α-Al₂O₃ [R3̄c, rhombohedral], C–N complex (C_O–N_O), charge +1, spin 1, about C1 symmetry, nucleus: Al with 5 O at 1.86 to 1.98 Å and 1 N at 1.96 Å, 2.76 Å from the atom with the most spin by r2SCAN on HSE06 geometries (remark: the ground state is unsure; the isotropic part lacks core polarization) => isotropic ²⁷Al hyperfine coupling a 38.2 MHz, axial ²⁷Al hyperfine coupling b (A∥ = a + 2b) 2.88 MHz
Sc/Ta co-doped tetragonal ZrO₂ (P42/nmc) with 6.25% Sc and 6.25% Ta on the cation sites, unstressed, disorder represented by a single Zr₂₈Sc₂Ta₂O₆₄ quasirandom cell by r2SCAN+rVV10 (remark: this method missed its lab check) => energy relative to the polar Pca21 phase 33.3 meV per formula unit
methylated amorphous SiO2 (a model of SiOCH), with 2.8 Si-CH3 and 1.4 OH per nm², reaction OH* + FC6H4NH2 → C6H5FN* + H2O, 1.45 nm² cell, gas at 10 Pa by transition-state theory on ωB97M-V//r2SCAN+rVV10 (remark: r2SCAN+rVV10 missed its lab check on sticking probabilities; one patch of a glass that a learned potential made; the slab may have a lower form; with estimated vibrations) => Arrhenius activation energy of the reaction from the adsorbed state (250 °C) 1.78 eV, log10 of the rate constant of the reaction from the adsorbed state in s⁻¹ (250 °C) -5.2, log10 of the reverse rate constant in s⁻¹ (250 °C) 1.8, log10 of the reaction probability per collision (250 °C) -14.4
ZrO₂ (polar orthorhombic Pca2₁) doped with Sm on 12.5% of the cation sublattice and charge-balanced by vacancies on 3.12% of O sites, unstressed, disorder represented by a single Zr₂₈Sm₄O₆₂ quasirandom cell by HSE06 hybrid DFT (remark: not checked against measurements; a more distorted form of the stress-free polar phase is lower) => mean optical permittivity 4.53
the aqueous cleavage of the Si-Ge bond of Si(GeH3)(OH)2-GeH3 (a cluster model of SiGe) by F⁻ with NH4⁺, 3 further explicit waters, etchant at 1 mol/L, its parts already together, associative path by LC-ωPBE-D3(BJ)/SMD//B3LYP-D4 (remark: this method missed its lab check; the change with temperature is unreliable; ωB97M-V's barriers for Ge and SiGe are far above those from measured etch rates) => log10 of the Eyring rate per bond in s⁻¹ (80 °C, 1 mol/L of preassociated etchant) 3.2
a-InGaZnO₄ at a low density of 5.53 g/cm³, Ga atom (bonded to 4 O; 3.37 Å from the defect) at an O vacancy holding one H (charge -1; as H on metal; the missing O was bonded to 1 In and 2 Zn; nearest metals Zn at 1.2 Å, In at 1.9 Å, Zn at 2.1 Å, Ga at 3.1 Å and Zn at 3.7 Å) by HSE06 on r2SCAN geometries (remark: such values missed their lab check; a learned potential made the glass; metals trap two of the electrons, and in HSE06 such forms are almost never as stable as charge +1; includes a lasting rearrangement of the glass; the sign means little, as η is near 1) => quadrupole coupling C_Q of ⁷¹Ga -20.5 MHz
the gas-phase reaction YCl2(SH) → YCl2 + SH by r2SCAN-D4//PBE0-D3(BJ) (remark: not checked against measurements) => bond dissociation enthalpy at 298 K 389.0 kJ/mol
CH₂C(CH₂)O adsorbed on the Ir (111) facet by rev-vdW-DF2 => shortest bond from adsorbate C to surface Ir 2.15 Å, shortest bond from adsorbate O to surface Ir 2.07 Å, C-H bond length within the adsorbate 1.09 Å, C-C bond length within the adsorbate 1.46 Å, C-O bond length within the adsorbate 1.32 Å
gas-phase dissociative ionization e⁻ + RhCp(N2) → RhCp⁺ + N2 + 2 e⁻ by PBE0-D3(BJ)//ωB97X-D3(BJ) (remark: not checked against measurements; a ground state's spin is unsure) => thermochemical threshold energy at 0 K 7.46 eV
NH₂/H-terminated AlN(101̄0) (one NH₂ on each surface Al, one H on each surface N), band of the N-H stretch of weakly hydrogen-bonded NH bonded to Al and Si (one mode per cell) at the reacting site after the step N-H* + SiMe3(NMe2) → N-SiMe3* + HNMe2, cell covering 0.9 square nanometres by r2SCAN+rVV10 (remark: the product may have lower forms; rough for a hydrogen-bonded group) => anharmonic wavenumber (Morse estimate) 3230 cm-1
otherwise hydrogen-covered (0001̄) face of 4H-SiC with bilayer steps, reaction SiH2Cl2(g) → SiH2Cl* + Cl* (dissociative adsorption) at two neighbouring atoms of a step's edge (bare Si and bare Si), cell cross-section 2.62 nm² parallel to the surface by HSE06-D3(BJ)//r2SCAN+rVV10 (remark: not checked against measurements; a structure isn't fully relaxed; its electronic state is in doubt) => reaction energy (from the separated reactants to the product) -3.59 eV
the gas-phase dissociative electron attachment e⁻ + VH4 → VH3 + H⁻ by r2SCAN-D4//ωB97X-D3(BJ) (remark: not checked against measurements) => thermochemical threshold energy at 0 K 1.12 eV